DFT results

compound & case & functional & remark & result \\
\hline
amorphous indium-gallium oxide (2:1 In:Ga) & In atom (bonded to 6 O at 2.04 to 2.47 Å), defect-free, melt-quenched sample 6 & LAK on r2SCAN geometries & such values missed their lab check, which had only other elements; a learned potential made the glass & ¹¹⁵In NMR quadrupolar coupling parameter C_Q 412 MHz \\
amorphous oxide with a metal composition of In:Ga:Zn = 2:1:1 & In atom (with a share of the trapped electrons; neighbours O at 2.06, 2.16 and 2.19 Å; nearest metal Ga at 2.66 Å; 1.88 Å from the defect) at an O vacancy holding one H (charge -1; as H on metal; the missing O was bonded to 1 In, 1 Ga and 1 Zn; nearest metals Ga at 1.5 Å, In at 1.9 Å, Zn at 2.4 Å, Ga at 3.4 Å and Ga at 3.6 Å) & r2SCAN & such values missed their lab check, which had only other elements; a learned potential made the glass; it may ionize in a larger cell; metals trap two of the electrons, and in HSE06 such forms are almost never as stable as charge +1 & ¹¹⁵In NMR quadrupolar coupling parameter C_Q -267 MHz; η_Q 0.36 \\
amorphous oxide with a metal composition of In:Ga:Zn = 3:2:1 & In atom (bonded to 5 O; 3.45 Å from the defect) at an O vacancy (charge +2; the missing O was bonded to 1 In and 2 Ga; nearest metals In at 2.3 Å, Ga at 2.3 Å, Ga at 2.4 Å, In at 2.9 Å and In at 3.4 Å) & r2SCAN & such values missed their lab check, which had only other elements; a learned potential made the glass; includes a lasting rearrangement of the glass & ¹¹⁵In NMR quadrupolar coupling parameter C_Q 220 MHz; η_Q 0.30 \\
amorphous indium-zinc oxide (1:2 In:Zn) & In atom (bonded to 5 O; 2.42 Å from the defect) at an O vacancy with one H 3.9 Å away (charge -1; as H on metal; the missing O was bonded to 1 In and 3 Zn; the metals nearest to the vacant site are In at 1.7 Å, Zn at 1.8 Å, In at 2.4 Å, In at 2.5 Å and Zn at 3.2 Å) & r2SCAN & such values missed their lab check, which had only other elements; a learned potential made the glass; it may ionize in a larger cell; metals trap two of the electrons, and in HSE06 such forms are almost never as stable as charge +1; includes a lasting rearrangement of the glass; the sign means little, as η is near 1 & ¹¹⁵In NMR quadrupolar coupling parameter C_Q -138 MHz; η_Q 0.92 \\
amorphous In-Ga-Zn oxide (In:Ga:Zn = 2:3:1) & In atom (bonded to 4 O; 2.88 Å from the defect) at interstitial H (charge -1; as H on metal; nearest metals Ga at 1.5 Å, Ga at 2.5 Å, Ga at 2.7 Å, In at 2.9 Å and In at 3.2 Å) & HSE06 on r2SCAN geometries & such values missed their lab check, which had only other elements; a learned potential made the glass; usually not the lowest form at this charge & ¹¹⁵In NMR quadrupolar coupling parameter C_Q 298 MHz \\
amorphous In2O3 & In atom (neighbours O at 1.99, 2.08, 2.11, 2.23 and 2.36 Å; nearest metal In at 3.24 Å; 2.27 Å from the defect) at an O vacancy (charge +2; the missing O was bonded to 3 In; nearest metals In at 2.3 Å, In at 2.3 Å, In at 2.6 Å, In at 3.0 Å and In at 3.5 Å) & r2SCAN & such values missed their lab check, which had only other elements; a learned potential made the glass; includes a lasting rearrangement of the glass & ¹¹⁵In NMR quadrupolar coupling parameter C_Q -382 MHz; η_Q 0.58 \\
amorphous indium-gallium oxide (3:1 In:Ga) & In atom (bonded to 6 O; 3.79 Å from the defect) at an O vacancy (charge 0; the missing O was bonded to 2 In and 2 Ga; nearest metals Ga at 1.7 Å, In at 2.3 Å, Ga at 2.4 Å, In at 2.5 Å and Ga at 3.5 Å) & r2SCAN & such values missed their lab check, which had only other elements; a learned potential made the glass; the structure isn't a minimum in HSE06; it may ionize in a larger cell & ¹¹⁵In NMR quadrupolar coupling parameter C_Q 66 MHz; η_Q 0.62 \\
amorphous oxide with a metal composition of In:Ga:Zn = 3:1:1 & In atom (bonded to 6 O; 2.70 Å from the defect) at interstitial H (charge +1; as a hydroxyl; nearest metals Zn at 2.4 Å, Zn at 2.4 Å, In at 2.7 Å, In at 2.9 Å and Ga at 3.0 Å) & HSE06 on r2SCAN geometries & such values missed their lab check, which had only other elements; a learned potential made the glass & ¹¹⁵In NMR quadrupolar coupling parameter C_Q -179 MHz \\